Q: What does PET-OMat-S+D3(BJ) (machine-learned potential) give for the (11-20) surface of InGaN2 (R3m) (8.5 Å film)?
A: The surface energy σ is 1.6 J/m^2.

Q: What does PBEsol give for a (010)-oriented NiFeB2 surface (#31) (film thickness 15.6 Å) (remark: doubtful: it includes the strain energy of another functional's geometry)?
A: The surface energy σ is 2.8 J/m^2.

Q: What does PBEsol give for a (110)-oriented ZnPtY surface (#107) (film thickness 12.4 Å)?
A: The surface energy σ is 1.0 J/m^2.

Q: What does PBEsol give for a (110)-oriented rocksalt scandium(III) nitride surface (film thickness 7.9 Å)?
A: The surface energy σ is 3.1 J/m^2.